Calculated properties

r2SCAN molecular dynamics run on HCl-treated α-cristobalite SiO2(101), 4.9 single silanols and 2.5 added HCl per nm², one impact of a neutral 50 eV Ar atom, incident along the normal, aimed at a point 0.1 Å from the highest Si atom, on a line that passes 1.16 Å from H 0.5 Å above the top and 0.81 Å from O 0.1 Å below the top, slab at 0 K, depths below the host's highest atom, negative above it (remark: one trajectory, not a mean) finished: projectile kinetic energy Ek at time 0.8 fs = 50.01 eV, projectile kinetic energy Ek at time 5 fs = 49.97 eV, projectile kinetic energy Ek at time 9.2 fs = 49.73 eV, projectile kinetic energy Ek at time 13.4 fs = 48.18 eV, projectile kinetic energy Ek at time 17.6 fs = 40.65 eV, projectile kinetic energy Ek at time 20.3 fs = 32.62 eV
r2SCAN molecular dynamics run on bare Si0.5Ge0.5(100), with buckled dimers (p(2×2)), one impact of a neutral 15 eV Ar atom, incident along the normal, aimed at a point 0.1 Å from the highest Si atom, on a line that passes 0.10 Å from Si 0.9 Å below the top and 1.97 Å from Ge 3.1 Å below the top, slab at 0 K, depths below the host's highest atom, negative above it (remark: one trajectory, not a mean) finished: projectile kinetic energy Ek at time 1.3 fs = 15.02 eV, projectile kinetic energy Ek at time 8.9 fs = 14.94 eV, projectile kinetic energy Ek at time 16.6 fs = 14.43 eV, projectile kinetic energy Ek at time 24.6 fs = 12.39 eV, projectile kinetic energy Ek at time 34.1 fs = 3.90 eV, projectile kinetic energy Ek at time 36.2 fs = 2.39 eV